At the PET-OMat-S (machine-learned potential) level, Cd4SSe2Te (I-42m) shows a C44 of 21.73 GPa, a ν_H of 0.348, a longitudinal sound velocity v_l (polycrystalline) of 3.495 km s⁻¹, a polycrystalline transverse sound velocity of 1.687 km s⁻¹ and an elastic-constant Debye temperature T_D of 180.9 K.
At the Stillinger-Weber (force field) level, ZnHg4SeTe4 (R3m) (+1% uniaxial deformation along [0001]) shows a strain energy per atom of 0.491 meV/atom and a stress along the uniaxial loading direction (positive for tension) of 0.504 GPa.